First-principles data

According to DFT-PBEsol, a (001)-oriented surface of potassium dithiomolybdate (K$_{2}$MoO$_{2}$S$_{2}$) (C2/c) (4.1 Å film) has a CBM depth below vacuum of 3.11 eV.

According to DFT-r2SCAN, Ta2WCN2 (No. 1) has an a of 2.886 angstrom, a cell length b of 5.163 angstrom and a c lattice constant of 5.228 angstrom.

At the rMS-RPBEl level, a neutral N vacancy (site 5 of 5) in Al3B2N5 (R3m) (40-atom cell) shows a net spin magnetisation per cell of 1.001 μB and a maximum atom-resolved spin moment of 0.093 μB.

According to DFT-r2SCAN, the (110) surface of Y2PdAg (P4/mmm) (9.9 Å film) has an average nearest-neighbour interatomic distance of 2.905 angstrom, a slab thickness d between the centres of the outermost atoms of 7.620 angstrom and a minimum distance between any two atoms of 2.835 angstrom.